ZrSnSe₂Te₂ in Pm, sheet, layer count 1 / DFT (r2SCAN) / computed band-gap energy 0.00 eV
AgInBr4 in P21/c / HSE06@PBE / computed band-gap energy 1.46 eV